crystal & system & functional & remark & core-level F 1s binding-energy shift (relative to F bonded to Ta in gaseous TaF5, a mean over 5 such atoms) [eV] \\
\hline
hydroxylated m-HfO2(-111) with terminal and bridging OH coverages of 2.3 and 2.3 nm⁻² & F atom (bonded to Ta, and to Hf of the surface; F-Ta 2.19 Å, F-surface Hf 2.10 Å) of intact adsorbed TaF5, at a coverage of 0.76/nm² & HSE06 ΔSCF on r2SCAN+rVV10 geometries & not checked against measurements; partly dissociated, with a bond stretched by over 18%; a bond of the surface opens & -3.06 \\